First-principles data

Compound; Symmetry; Method; N_3d(E_F) of Sc in states/(eV·Sc atom); N_4d(E_F) of Ru in states/(eV·Ru atom); N_4d(E_F) of Rh in states/(eV·Rh atom); N_5s(E_F) of In in states/(eV·In atom); N_5p(E_F) of In in states/(eV·In atom)
Sc4Ru2RhIn; No. 166; r²SCAN; 0.50; 0.44; 0.29; 0.065; 0.55